Computed values

Q: What does RPBE on rescaled rev-vdW-DF2 geometries give for Sb in place of one Al atom 2.9 Å below the Al-terminated NiAl(100) surface (remark: the same calculation in rev-vdW-DF2 missed its lab check on pure metals)?
A: The E$_{segr}$ from a like site at 5.7 Å depth to this site (negative if exothermic) is -0.07 eV.

Task: estimate the r2SCAN+rVV10 on rescaled rev-vdW-DF2 geometries result for the Si-terminated IrSi(011) surface with one Si atom at 1.5 Å depth replaced by H (axes b < a < c, H sits at the side of the vacancy, whose formation is included) (remark: the same calculation in rev-vdW-DF2 missed its lab check on pure metals; reference state: a whole plane shifted sideways, so it may depend on the slab's size).
Answer: E$_{segr}$ from a like site at 4.5 Å depth to this site (negative if exothermic) -0.14 eV

Task: estimate the HSE06 on r2SCAN geometries (VASP) result for interstitial Li at the quadruple Shockley stacking fault (4,4) on (0001) in SiC in P63mc (4H polytype, Zhdanov numbers counted towards the Si face, charge +1) (remark: not checked against measurements; uncertain by about 0.01 eV from the potential step across the fault).
Answer: segregation energy E$_{fault}$ − E$_{far}$ for the lowest site near the polar fault's middle, with E$_{far}$ taken on the side where the guest's energy is lower 0.065 eV

Task: estimate the BEEF-vdW on rescaled rev-vdW-DF2 geometries result for Sc in place of one Si atom 2.1 Å below the Sc-terminated ScSi(010) surface (axes c < a < b, Sc relaxes off the site) (remark: the same calculation in rev-vdW-DF2 missed its lab check on pure metals; a host atom moved far off its site; reference state: run without spin, though it may be magnetic).
Answer: E$_{segr}$ from a like site at 5.4 Å depth to this site (negative if exothermic) -0.24 eV

Task: estimate the RPBE on rescaled rev-vdW-DF2 geometries result for TiN(100) with Cu in place of one N atom 2.1 Å below the surface (remark: the same calculation in rev-vdW-DF2 missed its lab check on pure metals; reference state: run without spin, though it may be magnetic).
Answer: E$_{segr}$ from a like site at 4.3 Å depth to this site (negative if exothermic) 0.10 eV

Task: estimate the RPBE on rescaled r2SCAN geometries (VASP) result for Te substituting for Au at the (111) coherent twin boundary in Au in Fm$\bar{3}$m, cubic (remark: not checked against measurements).
Answer: segregation energy at the site closest to the fault plane (negative = bound) -0.052 eV